DFT results

Task: estimate the PBEsol result for the (100) facet of Mn₂CrCGe in I4/mcm, tetragonal (10.4 Å film).
Answer: work function 3.85 eV

Task: estimate the r2SCAN result for the (100) facet of Hf₂IrCo₂ in P4/mbm, tetragonal (9.9 Å film).
Answer: magnetic moment 0.41 μB/atom

Q: What does r2SCAN give for bromine on the sulfur site (6-fold site) in Nb₃S₄ in P6₃/m, hexagonal (6.25% Br)?
A: The lattice constant a is 9.743 Å, the lattice constant c is 3.401 Å, the mean distance from the doped site to its 6 nearest neighbours is 2.770 Å and the change in volume per atom is 2.500 %.

Task: estimate the HSE06 result for Bi substituting for Te in K3TeH in Pm-3m (1 in 8) (remark: doubtful: it includes the strain energy of another functional's geometry).
Answer: substitution energy 2.74 eV